Computed values

| Compound | Space group | System | Method | Remark | Result |
|---|---|---|---|---|---|
| bulk In2O3 | Ia-3 | etch reaction 1/2 In2O3(s) + 3 HCl(g) + 2 N2H4(g) → InCl3(N2H4)2(g) + 1.5 H2O(g) | ωB97M-V//r2SCAN+rVV10 | only r2SCAN+rVV10 has a lab check's verdict | overall reaction energy per atom removed -2.53 eV |
| 180° domain wall on (010) in polar orthorhombic (Pca21) HfO₂ | - | unflipped tetragonal pattern, half-cell-shifted polar layers, under 0% (a) and -3% (b) strain orthogonal to the polar axis | r2SCAN+rVV10 | not checked against measurements | wall energy 501.9 mJ/m²; barrier for the whole wall to move one step (with oxygen staying in its cation tetrahedron) 94.7 mJ/m²; field that removes the barrier for the whole wall to move at 0 K (with oxygen staying in its cation tetrahedron) 4.6 MV/cm; change in polarization across the wall (with oxygen staying in its cation tetrahedron) 118.8 μC/cm²; expansion across the wall 13 pm |
| gaseous AlMe(NEtMe) | - | name: (ethylmethylamido)(methyl)aluminium | binary-encounter-Bethe (BEB) theory on Hartree-Fock orbitals with an ωB97M-V threshold | not checked against measurements | total electron-impact ionization cross section at 50 eV 16.0 Å²; total electron-impact ionization cross section at 70 eV 16.7 Å²; total electron-impact ionization cross section at 100 eV 16.0 Å²; total electron-impact ionization cross section at 200 eV 12.5 Å²; total electron-impact ionization cross section at 500 eV 7.19 Å²; total electron-impact ionization cross section at 1000 eV 4.33 Å² |
| gaseous AlMe2(OtBu) | - | name: (tert-butoxo)dimethylaluminium | binary-encounter-Bethe (BEB) theory on Hartree-Fock orbitals with an ωB97M-V threshold | not checked against measurements | total electron-impact ionization cross section at 10 eV 0.0745 Å²; total electron-impact ionization cross section at 12 eV 0.450 Å²; total electron-impact ionization cross section at 15 eV 1.91 Å²; total electron-impact ionization cross section at 20 eV 6.59 Å²; total electron-impact ionization cross section at 30 eV 13.4 Å²; total electron-impact ionization cross section at 50 eV 19.2 Å² |
| gas-phase ion-pair formation e⁻ + AlMe → Al⁺ + CH3⁻ + e⁻ | - | - | ωB97M-V//ωB97X-D3(BJ) | not checked against measurements | thermochemical threshold energy at 0 K 8.73 eV |
| atomic H adsorbed on GaN(0001), with three F for every four top Ga atoms | - | coverage of 0.95 nm⁻² | ωB97M-V//r2SCAN+rVV10 | not checked against measurements; distant slab atoms move, so it may depend on the cell's size; the slab has an unscreened polarization field; a bond of the surface opens | adsorption energy (negative if bound) -1.63 eV; adsorption energy (against half a free H2 molecule) 0.73 eV |
| cubic perovskite SrNbO₃ | - | crystal structure from r2SCAN | PBEsol | - | ballistic conductance per area (across the (001) plane) 0.450 ×10¹⁵ S/m²; ballistic conductance per area (across the (110) plane) 0.515 ×10¹⁵ S/m²; ballistic conductance per area (across the (111) plane) 0.533 ×10¹⁵ S/m² |
| adsorbate-free Cu(111) | - | one impact of a neutral 5 eV Cl atom, normal incidence, aimed 0.1 Å from the topmost Cu atom, impact parameters 0.10 Å to top-layer Cu and 1.36 Å to Cu lying 2.1 Å below the top, slab temperature 0 K, depth measured from the topmost host atom (negative above it) | r2SCAN molecular dynamics | the total energy wasn't well conserved; one trajectory, not a mean | kinetic energy of the projectile (at 1.3 fs) 6.68 eV; kinetic energy of the projectile (at 11.5 fs) 7.61 eV; kinetic energy of the projectile (at 21.1 fs) 7.82 eV; kinetic energy of the projectile (at 30.8 fs) 0.89 eV; kinetic energy of the projectile (at 41.4 fs) 1.17 eV; kinetic energy of the projectile (at 67.6 fs) 0.92 eV |
| low-density amorphous InGaZnO₄ (5.53 g/cm³) | - | H atom (neighbours Zn at 1.68 Å (which has 2 O), Ga at 1.73 Å (3 O); nearest O at 2.58 and 2.59 Å) at an O vacancy holding two H (charge +1; as two H on metals; the missing O was bonded to 1 Ga and 2 Zn; nearest metals Zn at 1.8 Å, Ga at 2.2 Å, Zn at 2.5 Å, Zn at 3.3 Å and Ga at 3.7 Å) | HSE06 on r2SCAN geometries | a learned potential made the glass; the structure isn't a minimum in HSE06; this form is never the stable one in HSE06 | net s spin on the atom (in its PAW sphere) 0.075 electrons |
| reaction Al(C2H5)2(acac)* → Al(C2H5)2* + acac* on Al-terminated θ-CuAl2(001) | - | acac: acetylacetonate | harmonic transition-state theory on RPBE//rev-vdW-DF2 | the surface itself rearranges; DFT didn't follow the whole path | log10 of the forward rate constant in s⁻¹ (200 °C) 3.5; log10 of the forward rate constant in s⁻¹ (300 °C) 5.2; log10 of the forward rate constant in s⁻¹ (400 °C) 6.5; log10 of the backward rate constant in s⁻¹ (300 °C, per site at unit coverages) 8.3; log10 of the reaction probability per collision from the gas (300 °C) -13.7 |
| the reaction CH3C(CH3)O* → CH3CCH3* + O* on Al-terminated γ-TiAl(110) | - | - | harmonic transition-state theory on RPBE//rev-vdW-DF2 | a lower minimum than the products' lies just after the saddle | log10 of the backward rate constant in s⁻¹ (300 °C, per site at unit coverages) 3.7 |
| adsorbed CHCO on Ir(111) | - | - | optB88-vdW//rev-vdW-DF2 | the same calculation in rev-vdW-DF2 missed its lab check | formation energy (against CH4(g), H2O(g) and H2(g)) 2.28 eV |
| alpha-quartz SiO2 | P3221 | P on Si's site next to interstitial O, charge 0, spin 1/2, about C2 symmetry, nucleus: O with 1 Si at 1.61 Å and 1 P at 1.65 Å, 2.14 Å from the atom with the most spin, mean of 2 alike | HSE06 | - | principal ¹⁷O hyperfine value (smallest in size) 1.85 MHz; principal ¹⁷O hyperfine value (middle in size) 1.93 MHz; principal ¹⁷O hyperfine value (largest in size) -63.0 MHz; core-polarization part of the isotropic ¹⁷O hyperfine coupling 17.5 MHz |
| amorphous Zr2Al2O7 | - | one He atom, at one cell's bottleneck, in a ring of 1 Al, 3 Zr and 4 O atoms, centred 1.63 Å from the nearest atom of the undisturbed glass, closest contact He to O 1.90 Å | rev-vdW-DF2 on r2SCAN+rVV10 geometries | not checked against measurements; a learned potential made the glass | barrier to permeation (highest point of the easiest path through the glass, relative to the free gas) 2.00 eV; barrier to diffusion (highest point of the easiest path through the glass, relative to the lowest site) 1.42 eV |
| GaAl₇N₈ | Cm | Si incorporated on the N sublattice, ordered alloy structure, 2a position with a local environment of 3 Al and 1 Ga at distances averaging 1.91 Å, growth conditions minimizing the defect formation energy, μ − μ(element) = -1.24 eV for Si and -1.3 eV for N | r2SCAN with HSE06 band edges | an unsure finite-size correction; not checked against measurements | formation energy with Fermi level at valence band top (charge +5) 0.91 eV; formation energy with Fermi level at valence band top (charge +4) 2.78 eV |
| otherwise H-covered Ge(001)-2×1, with one P atom as the first atom's partner in its dimer | - | reaction Cl* + H* → HCl(g) (recombinative desorption) at neighbouring atoms of two dimers in one row (Ge-Cl and Ge-H), no H on P, 2.56 nm² cell | rev-vdW-DF2//r2SCAN+rVV10 | not checked against measurements | reaction energy (to the separated products) 1.82 eV; reaction energy (to the adsorbed products, before desorption) 1.51 eV; desorption energy of the gaseous product 0.31 eV |
| gas-phase reaction La(NHtBu)3 → La(NHtBu)2 + NHtBu | - | - | ωB97M-V//PBE0-D3(BJ) | not checked against measurements | bond dissociation enthalpy at 298 K 376.9 kJ/mol; Gibbs energy of reaction at 298 K and 1 bar 316 kJ/mol; Gibbs energy of reaction at 500 K and 1 bar 271 kJ/mol; Gibbs energy of reaction at 700 K and 1 bar 226 kJ/mol |
| a-Al₂O₃ (7.2 OH/nm²) | - | reaction [C6H6N]* + MoOCl4 → Cl* + [C6H6N]MoOCl3 at a full inhibitor layer of aniline (bound by aniline + OH* → C6H6N* + H2O; 4.5 per nm²), A = 1.11 nm² per cell | HSE06-D3(BJ)//r2SCAN+rVV10 | not checked against measurements; in the adsorbed product the ligand only bridges to the surface; its electronic state is in doubt; one patch of a glass that a learned potential made; the slab has a lower form | reaction energy (from the separated reactants to the adsorbed products) 2.08 eV |
| O vacancy near the interface in HfO₂/SiO₂/Si(001) | - | 0.3 Å into the Si from interface 1, the upper (001) face of Si against SiO2, total charge 0, reaction: among the atoms of Si-Si + HCl, a step that breaks Si-Si, Hf-Cl and O-H and forms Si-H, Si-Cl and Si-H | RPBE | one path at one site in one model; an end point may not be fully relaxed; the path dips below its end; not checked against measurements | energy of the final state relative to the neutral site alone and HCl in the gas 0.83 eV |
| second saddle point along the reaction coordinate for Ge–Si cleavage by OH⁻ in water (SiGe modeled as a Ge(SiH₃)₃-SiH₃ cluster) | - | 3 further explicit waters, etchant at 1 mol/L, direct path with no adduct; at this point: H transfer | B3LYP-D4/C-PCM | - | Ge-Si distance (bond to the leaving group) 4.045 Å; magnitude of the imaginary frequency 1238 cm-1 |
| N_O in amorphous In-Ga-Zn-O (In:Ga:Zn = 3:1:2) | - | avg. over sites | r2SCAN | a learned potential made the glass; not checked against measurements, and a related check on crystals missed; the sites that gave a value needn't be typical | reaction energy of filling the O vacancy (negative if favourable) (from ½N2, charge 0 when empty and -1 when filled, Fermi level at the conduction band minimum) 1.03 eV; reaction energy of filling the O vacancy (negative if favourable) (from ½N2, charge +2 when empty and -1 when filled, Fermi level at the conduction band minimum) 1.41 eV |
| gaseous RhCp(NCMe) | - | name: (acetonitrile)(cyclopentadienyl)rhodium | r2SCAN-D4//ωB97X-D3(BJ) | the singlet is spin-contaminated, so the true gap is probably about twice this | electronic energy of the singlet relative to the triplet 0.19 eV |
| 4H-SiC | P63mc | P on Si's site next to interstitial C, 4H polytype, charge 0, Cs symmetry, local vibrational mode: the 2nd highest of 4, shared by the defect's C and P | PBEsol at r2SCAN's lattice | may lie within the host's longitudinal optical band | harmonic wavenumber 971 cm-1 |
| solid Co(hmds)(tmeda)(C4H14NSi2) (C4H14NSi2 has SMILES C[SiH](C)[N-][SiH](C)C) | - | molecular crystal, space group P21, 2 formula units per primitive cell | rev-vdW-DF2 | - | density 1.169 g/cm³; lattice constant along the unique axis 14.617 Å |